With ωB97X-D3(BJ), we obtain for gaseous SiCl3(OH)⁻ (doublet, anion of: trichloro(hydroxy)silane) a Hirshfeld charge on the Si atom of 0.19 e, a least positive Hirshfeld charge on one Cl atom of -0.39 e, a most positive Hirshfeld charge on one Cl atom of -0.26 e, a Hirshfeld charge on the hydroxo ligand of -0.22 e, a Hirshfeld spin population on the Si atom of 0.55 and a lowest Hirshfeld spin population on one Cl atom of 0.07.

Calculations on Y(C5H5)3 in solid form (molecules joined by long bonds, space group P21/c, 8 formula units per primitive cell, hypothetical packing copied from the Ho analogue) with r2SCAN+rVV10//rev-vdW-DF2 (remark: the same calculation in rev-vdW-DF2 missed its lab check on differences between like compounds) yield a static sublimation energy (no vibrations) of 136.6 kJ/mol and a sublimation enthalpy at 298 K (estimated as the static energy minus 2RT) of 131.7 kJ/mol.

Calculations on O/Ru(0001) (single adatom) with r2SCAN+rVV10 yield a distance to the nearest Ru atom (at the easiest hop's saddle) of 1.92 Å, a height above the clean surface's outermost atom (at the easiest hop's saddle) of 1.40 Å, a Bader charge (at the easiest hop's saddle) of -0.87 e and a magnitude of its Hirshfeld spin moment (at the easiest hop's saddle) of 0.00 μB.

With HSE06 on r2SCAN geometries, we obtain for an O atom (bonded to 1 In, 1 Ga and 1 Zn; to 1 In, 1 Ga and 2 Zn without the defect; 2.33 Å from the defect) at an O vacancy holding one H (charge +1; as H on metal; the missing O was bonded to 1 In, 2 Ga and 1 Zn; nearest metals Ga at 1.7 Å, In at 2.5 Å, Ga at 2.6 Å, Zn at 2.7 Å and Ga at 3.4 Å) in low-density amorphous InGaZnO4 (5.53 g/cm³) (remark: such values missed their lab check; a learned potential made the glass) a quadrupole coupling C_Q of ¹⁷O of 6.44 MHz.

Calculations on a Si atom (bonded to 3 H and Si, and to N of the surface) of intact adsorbed Si2H6 on bare TiN(100) surface (coverage = 0.86/nm2) with RPBE ΔSCF on r2SCAN+rVV10 geometries (remark: its lab check passed, but had no case like this) yield a core-level Si 2p3/2 binding energy (from the Fermi level, calibrated to one measured line) of 101.32 eV.

With r2SCAN, we obtain for Pd_Si-V_Si pair in dipalladium silicide (P-62m) (remark: not checked against measurements; the vibrations may not be converged with the k-points; may not be converged with the cell's size; the crystal distorts easily, so it may depend on the cell; may be far off, as the crystal is nearly unstable) a Vineyard attempt frequency (along c) of 7.0 THz.

Calculations on dichlorobis(cyclopentadienyl)hafnium adsorbed on a full inhibitor layer of aniline (bound by aniline + OH* → C6H6N* + H2O; 4.2 per nm²) on non-crystalline HfO2 with 6.7 surface OH groups per square nanometer (surface cell area 1.19 nm², p = 10 Pa) with transition-state theory on HSE06-D3(BJ)//r2SCAN+rVV10 (remark: not checked against measurements; one patch of a glass that a learned potential made; with estimated vibrations) yield a log10 of the equilibrium fractional coverage by the intact molecule, ignoring reactions (250 °C) of -7.1.

With PBE0-D3(BJ)//ωB97X-D3(BJ), we obtain for gaseous MoCp2 (name: bis(cyclopentadienyl)molybdenum) a vertical ionization energy of 5.87 eV and an adiabatic ionization energy of 5.81 eV.

Calculations on Ga3PdSr (Cmcm) (structure optimized with r2SCAN, axes chosen so that b > a > c) with r2SCAN + spin-orbit coupling + Boltzmann transport with a constant mean free path (remark: the same calculation in r2SCAN missed its lab check; a component's sign depends on the scattering that is assumed) yield an ordinary weak-field Hall coefficient at 295 K (negative if electron-like) (field along a) of -0.217 ×10⁻¹⁰ m³/C, an ordinary weak-field Hall coefficient at 295 K (negative if electron-like) (field along b) of 0.478 ×10⁻¹⁰ m³/C, an ordinary weak-field Hall coefficient at 295 K (negative if electron-like) (field along c) of -5.42 ×10⁻¹⁰ m³/C and an ordinary weak-field Hall coefficient at 295 K (negative if electron-like) (averaged over directions) of -1.72 ×10⁻¹⁰ m³/C.

Calculations on the band of the antisymmetric C-H stretch of CH3 bonded to N (the 3rd highest in wavenumber of 3 such; 4 modes per cell) at the reacting site after the step O-H* + Hf(NEtMe)4 → O-Hf(NEtMe)3* + HNEtMe on Ge(100)-(2×1), with one OH and one H on each dimer, and every OH on the same side of the row (1.3 nm² cell) with PBEsol (remark: the product may have lower forms) yield a mean length of the stretching bonds of 1.112 Å.

With transition-state theory on optB88-vdW//r2SCAN+rVV10, we obtain for the reaction CoCp2 → C10H9Co* + H* (by C-H scission; CoCp2 = bis(cyclopentadienyl)cobalt) on bare Co(0001) (0.84 nm² cell, gas at 10 Pa) (remark: r2SCAN+rVV10 missed its lab check on sticking probabilities; crowded by its periodic images; the adsorbed molecule has a nearly broken bond; with estimated vibrations) a log10 of the rate constant of the reaction from the adsorbed state in s⁻¹ (250 °C) of 9.1.

With r2SCAN, we obtain for the Si vacancy (V_{Si}) in zirconium disilicide (Cmcm) (Wyckoff multiplicity 4, site symmetry m2m, lowest such form found) a relaxation volume (96-site supercell) of -4.5 Å³.

Calculations on an O atom (in C6H20Hf2N3O3; bonded to H and 2 Hf) of the adsorbed product of the step Hf-O-H* + Hf(NMe2)4 → Hf-O-Hf(NMe2)3* + HNMe2 (earlier: HfCl4 binds at O-H and loses Cl as HCl, then H2O replaces the grafted group's Cl with OH, releasing HCl (three times)) on low-cristobalite SiO2 (101) facet terminated by single silanols at 4.9/nm² (coverage = 0.61/nm2) with PBEsol ΔSCF on r2SCAN+rVV10 geometries (remark: not checked against measurements; the product may have lower forms) yield a core-level O 1s binding-energy shift (relative to O bonded to 2 H in gaseous H2O) of -2.16 eV.

Calculations on Cl in place of one Mo atom 5.2 Å below the Mo(111) surface with rev-vdW-DF2 (remark: this method missed its lab check on pure metals) yield a substitution energy (Cl taken from gaseous HCl minus ½ H2, Mo returned to solid Mo) of 3.86 eV.

With r2SCAN, we obtain for interstitial C in Ti (P63/mmc) (most stable site, C next to 6 Ti) (remark: rough, from a coarse k-mesh) a relaxation volume of 7.7 Å³.

With r2SCAN + Boltzmann transport with a constant mean free path, we obtain for CaPd5 (P6/mmm) (r2SCAN structure) (remark: this method missed its lab check; the mean Hall coefficient's sign depends on the scattering that is assumed; the bands' parts of the mean Hall coefficient nearly cancel, so unequal scattering could change even its sign) an ordinary weak-field Hall coefficient at 295 K (negative if electron-like) (field along a) of -0.048 ×10⁻¹⁰ m³/C, an ordinary weak-field Hall coefficient at 295 K (negative if electron-like) (field along c) of 1.20 ×10⁻¹⁰ m³/C and an ordinary weak-field Hall coefficient at 295 K (negative if electron-like) (averaged over directions) of 0.367 ×10⁻¹⁰ m³/C.